LAK with a full core hole on r²SCAN geometries run on amorphous InGaZnO4, O atom (neighbours Ga at 1.88 Å (which has 4 O), Ga at 2.01 Å (5 O), Zn at 2.08 Å (5 O), In at 2.19 Å (6 O)), defect-free, quenched sample 6, 1 eV broadening, energy scale calibrated to ZnO's measured peak (remark: not checked against measurements; a learned potential made the glass) finished: O K-edge σ_abs at peak 1 of 3 = 1.05 Mb, O K-edge absorption cross section at the 2nd of 3 peaks = 0.66 Mb, oxygen K-edge X-ray absorption cross section at peak 3 of 3 = 0.57 Mb